Simulation summary

## h-BN, vacancy–N defect pair (V_B–N_B), at the measured lattice, charge 0, spin 1/2, about Cs symmetry, nucleus: B with 3 N at 1.38 to 1.55 Å, 3.7 Å from the atom with the most spin
DFT-HSE06 results
¹¹B quadrupolar coupling constant CQ: 2.91 MHz
asymmetry of the EFG tensor: 0.85
local spin population from Voronoi analysis: 0.010 electrons
s-projected spin magnetization within the atom's PAW sphere: 0.001 electrons
site-projected net spin of p character (PAW sphere): 0.005 electrons